second transition state in the aqueous cleavage of the Si-Si bond of Si(SiH3)3-SiH3 (a cluster model of silicon) by acid hydrolysis with H3O⁺, 3 further explicit waters, etchant at 1 mol/L, dissociative path; at this point: Si-O forms and H transfer
functional: B3LYP-D4/C-PCM
d(Si–Si) for the bond to the leaving group: 3.107 Å
modulus of the imaginary frequency ωi: 124 cm-1
r(Si–O, forming): 2.421 Å
angle between the forming bond and the leaving-group bond: 67 degrees

Se on S's site beside a vacancy of S in the same plane in free-standing monolayer 2H-WS2
functional: HSE06
remark: such values missed their lab check
ε(0/1-) − Ev: 1.99 eV
Ec − ε(0/1-): 0.37 eV
ε(0/-1) vs. vacuum: -4.12 eV

amorphous SiO2 with 4.1 F/nm², etch step (*O)2SiF2 + CF3(g) → (*O)SiF2(CF3) + *O• (CF3• breaking the Si-O back bond, from the Si side; once the site has reacted with 1 HF), initial first coordination shell of one Si: F at 1.56, 1.57 Å and O at 1.60, 1.60 Å, in-plane cell area 1.45 nm²
functional: r2SCAN+rVV10
remark: not checked against measurements; one patch of a glass that a learned potential made; one site of one small amorphous model; the surface is metastable, as it has a lower form
E_ads before reaction (negative = bound): -0.27 eV
E(product) − E(separated reactants): 2.23 eV

clean (10-10)-oriented AlN surface, surface Al atom (bonded to 3 N, and to F of the adsorbate; 0.2 Å above the adsorbate-free surface's top heavy atom) beside reacted MoF6 (split into F4Mo (on Al and N) and 2 × F (on Al)), θ = 1.08 nm⁻²
functional: r2SCAN ΔSCF on r2SCAN+rVV10 geometries
remark: its lab check passed, but had no case like this; its calibration, in a metal, may not carry over; other products may be lower
Al 2p3/2 core ionization energy (relative to the vacuum level of the surface with no adsorbate, calibrated using one experimental peak): 77.34 eV

MgZn7Se8 [F-43m], Cr interstitial defect (Cr_i), atomically ordered alloy
functional: r2SCAN with HSE06 band edges
remark: a lower state may be missing
ZPL (e⁻ capture at q = +2): 1.65 eV
Franck–Condon shift for electron capture at charge +2: 0.48 eV
PL band width W(300 K) for electron capture by the +2 state: 0.38 eV

Ge4Se3S [P-1], interstitial W, an ordered alloy
functional: DD-RSH-CAM
remark: a lower state may be missing; a charge may not be stable; unreliable, as a larger cell changes the relaxation energy greatly; this method missed its lab check on levels
Franck–Condon shift for electron capture at charge +1: 0.22 eV
⟨ħω⟩ (e⁻ capture, initial q = +1): 29 meV

amorphous In-Zn-O with In:Zn = 1:2, O atom (bonded to 2 In and 2 Zn; 3.46 Å from the defect) at an O vacancy (charge +2; the missing O was bonded to 5 Zn; nearest metals Zn at 2.0 Å, Zn at 2.1 Å, Zn at 2.1 Å, Zn at 2.5 Å and Zn at 2.5 Å)
functional: LAK on r2SCAN geometries
remark: such values missed their lab check; a learned potential made the glass; includes a lasting rearrangement of the glass; the sign means little, as η is near 1
C_Q(¹⁷O): -1.91 MHz

homogeneous gas-phase protolytic reaction between AlH2F and H2 producing AlH3 and HF
functional: ωB97X-D3(BJ)
d(Al–H) of the new bond in the first product: 1.59 Å
Mayer bond order between the newly bonded Al and H atoms in the first product: 0.95
Hirshfeld charge of Al in the first product: 0.49 e
distance between the newly bonded H and F atoms in the second product: 0.93 Å
MBO(H–F) for the new bond in the second product: 0.97

zinc-blende AlAs [F-43m], vacancy of Al, net spin 2 μB at charge -1 and 1 μB at charge -2
functional: HISS + one-dimensional multiphonon theory with HSE06 coupling
remark: the spin is unsure; from an extrapolated curve; other routes probably dominate; such values missed their lab check badly, and real capture can be far faster
direct NMP hole capture cross section, 300 K, charge state -2: 1.1e-24 cm²

pristine Mo(110), C atom (bonded to 2 H, N and C) of intact adsorbed HNEtMe, θ = 0.89 nm⁻²
functional: r2SCAN+rVV10
C-H bond distance: 1.10 Å
C-N bond distance: 1.49 Å
bonded C–C distance: 1.51 Å
height above the topmost non-hydrogen atom of the adsorbate-free surface: 3.2 Å

antipolar orthorhombic (Pbca) ZrO2 with La on 6.25% of the cation sites and compensating vacancies on 1.56% of the O sites, clamped to the polar phase's (111) plane at +2% biaxial strain, in its own lowest orientation, one quasi-random Zr30La2O63 cell
functional: r2SCAN
remark: not checked against measurements
calculated Eg (counting any defect levels): 4.2 eV

HfSiO4 [I41/amd], substitutional Mn on the Hf site (Mn_Hf), charge -1, spin 2, about C2v symmetry, nucleus: Hf with 8 O at 2.01 to 2.28 Å, 3.64 Å from the atom with the most spin, mean of 2 alike
functional: r2SCAN on HSE06 geometries
integrated spin magnetization in the atom's Voronoi volume: 0.003 electrons